| formula | space group | case | theory | remark | result | experimental value |
|---|---|---|---|---|---|---|
| NaAlI4 | I-4 | - | HSE06 hybrid DFT | - | formation energy per atom -1.11 eV atom⁻¹ | - |
| (0 0 1)-oriented HgSn3SbAs surface | P21/m | slab thickness = 8.9 Å | r2SCAN+SOC | - | WF 4.26 eV | - |
| (11-20)-oriented CoCu2Al3 surface | P3m1 | slab thickness = 6.8 Å | GGA-PBEsol | - | density of states within about 0.2 eV of the Fermi energy 0.594 states/eV per atom; maximum site-projected spin moment 1.095 μ_B | - |
| NbRhPtZn | I-4m2 | neutral H interstitial, 32-atom cell | HSE06 hybrid DFT | - | density of states within about 0.4 eV of the Fermi energy 0.379 states/eV per atom | - |
| Nb5Mo4 | I4/mmm | - | HSE03 | - | density of states within about 0.2 eV of the Fermi energy 0.625 states/eV per atom | - |
| HgZn4STe4 | R3m | (11-20) surface, 8.5 Å film | DFT-LDA | - | IP 5.49 eV | - |
| (11-20)-oriented NaPdO6I surface | P312 | slab thickness = 5.1 Å | GGA-PBEsol | - | surface energy σ 1.30 J m⁻² | - |
| SrCo2N2 | I4/mcm | - | WC | - | formation energy per atom -0.60 eV atom⁻¹ | - |
| InPbClI2 | Cmcm | 2D sheet, 2-layer slab | r2SCAN+rVV10 | - | IP 5.64 eV | - |
| Ta3W2Fe | P4/mmm | Cu substituting for Fe, 1 in 4 | r2SCAN meta-GGA | - | ΔE_sub 0.63 eV | - |
| SnSiGe2 | Pmc21 | Nb substituting for Sn (site 2 of 2), 1 in 8 | GGA-PBEsol | doubtful | total spin moment per cell 0.333 μ_B; maximum site-projected spin moment 0.222 μ_B | - |
| Cd4ZnSe2Te3 | C2 | As_Te (site 3 of 3), 1/9 substitution | r2SCAN meta-GGA | - | ΔE_sub 1.56 eV | - |
| (10-10)-oriented BaPdAg2 surface | R-3m | slab thickness = 8.0 Å | HSE06 hybrid DFT | doubtful: it includes the strain energy of another functional's geometry | surface energy σ 0.61 J m⁻² | - |
| 24R-SiC | - | Cd_Si (site 1 of 8), Cd doping level: 4.17% | r2SCAN+D4 | - | total spin moment per cell 2 μ_B; maximum site-projected spin moment 0.276 μ_B | - |
| RbTlI2 | R-3m | (10-10) surface, 7.2 Å film | HLE16 | - | IP 5.35 eV | - |
| La3O8 | P-31m | - | OFR2 | doubtful: it includes the strain energy of another functional's geometry | formation energy per atom -1.55 eV atom⁻¹ | - |
| Ga4Ge2SeS | I-4 | - | GGA-PBEsol | - | calculated bandgap 0.47 eV | - |
| K2P3 | Fmmm | neutral P_i, P-rich limit, 30-atom supercell | SCAN+rVV10 | doubtful: it includes the strain energy of another functional's geometry | energy of formation 1.12 eV | - |
| TaWV2S8 | P3m1 | neutral Va_S (site 4 of 8), 36 atoms/cell | optB88-vdW | - | density of states within about 0.4 eV of the Fermi energy 0.442 states/eV per atom; spin polarization P close to the Fermi level -13.69 %; total spin moment per cell 4.812 μ_B; maximum site-projected spin moment 0.846 μ_B | - |
| CsRbAg2ZrTe4 | P2 | neutral Ag_Zr, pure-element reservoirs, 36-atom supercell | PET-OMat-S (machine-learned potential) | - | energy of formation 4.25 eV | - |
| ordered Mg1.5Cd0.5Ge | Pn-3m | - | PET-OMat-S (machine-learned potential) | - | formation energy per atom -0.18 eV atom⁻¹ | - |
| Zr4Zn2In5 | P2/m | - | SOGGA11 | - | calculated bandgap 0.00 eV | - |
| In6AsSb5 | C2 | Si substituting for As, 1 in 4 | GGA-PBEsol | - | calculated energy of the lowest unoccupied state relative to the highest occupied state 0.000 eV | - |
| AgHgSBr | Pmma | As_S, 1/8 substitution | GGA-PBEsol | - | ΔE_sub 1.20 eV | - |
| (0 0 1)-oriented CaSe2O5 surface | C2/c | slab thickness = 5.4 Å | HSE06 hybrid DFT | - | calculated bandgap 5.24 eV | - |
| HfZr4Zn3 | P4/mmm | Lu_Zr (next to 4 Hf, 4 Zn and 4 Zr), 1/16 substitution | r2SCAN meta-GGA | doubtful: it relaxed to a cell whose proportions differ from the given one's by over 8% | ΔE_sub 0.14 eV | - |
| Ba3Au4Cu2 | C2/m | (010) surface, 9.2 Å film | r2SCAN meta-GGA | - | surface energy σ 0.72 J m⁻² | - |
| (1 1 0)-oriented TiCu2Ga surface | Fm-3m | slab thickness = 6.3 Å | r2SCAN+D3(BJ)-ATM | - | density of states within about 0.2 eV of the Fermi energy 0.716 states/eV per atom | - |
| (0 1 0)-oriented BaMgAuGa2 surface | Imm2 | slab thickness = 11.4 Å | HSE06 hybrid DFT | doubtful: it includes the strain energy of another functional's geometry | surface energy σ 0.79 J m⁻² | - |
| Ba2Au3Ga4Ge | C222 | - | r2SCAN meta-GGA | - | density of states within about 0.4 eV of the Fermi energy 0.466 states/eV per atom | - |
| (0 1 0)-oriented Ag2GeTe3 surface | Cc | slab thickness = 6.7 Å | GGA-PBEsol | doubtful: the gap is so narrow that the bands may be crossed or inverted | calculated bandgap 0.10 eV | bulk Ag2GeTe3 (phase not stated): band gap 0.25 eV (existence of the compound disputed) |
| (0 1 0)-oriented Hg2ZnS3 surface | Cmc21 | slab thickness = 10.5 Å | rMS-RPBEl | doubtful: it includes the strain energy of another functional's geometry | surface energy σ 0.11 J m⁻² | - |